Simulation summary

With r²SCAN+rVV10, we obtain for the reaction O-H* + MoF6 → O-MoF5* + HF (first ligand exchange) on hydroxylated α-Al2O3(0001) with 15.3 bridging OH/nm² (A = 1.37 nm² per surface cell) a formed Mo-O bond length in the final state (FS) of 1.76 Å.